Calculated properties

[HSE06 hybrid DFT] an O vacancy with added 2 H near the interface of amorphous SiO2 on amorphous InGaZnO4, 1.6 Å into the amorphous SiO2 from interface 1 (remark: one site in one model; a metastable level; includes a wider rearrangement of the stack; this method missed its lab check): transition level above valence band of amorphous InGaZnO4 (+1/0) = 0.11 eV
[TASK] oxygen vacancy near the a-Al2O3/a-InGaZnO4 interface, layer: amorphous InGaZnO4, distance from interface 1: 3.8 Å, bonded atoms: 3 Ga (remark: one site in one model; the glass itself may hold the carrier; a nearby site is lower; a lower state of another sort isn't counted; not converged with the cell's size; a lower structure may be missing; the same calculation in HSE06 missed its lab check): transition level above valence band of amorphous InGaZnO4 (+2/0) = 2.16 eV
[HSE06 hybrid DFT] oxygen vacancy near the a-HfO2/a-InGaZnO4 interface, site with 1 Ga, 1 In and 1 Zn neighbors in amorphous InGaZnO4, 6.5 Å away from interface 2 (remark: one site in one model; a metastable level; this method missed its lab check): transition level above valence band of amorphous InGaZnO4 (+1/0) = 1.62 eV, transition level below conduction band of amorphous InGaZnO4 (+1/0) = 1.01 eV, transition level above valence band of amorphous HfO2 (+1/0) = 1.06 eV, transition level below conduction band of amorphous HfO2 (+1/0) = 4.50 eV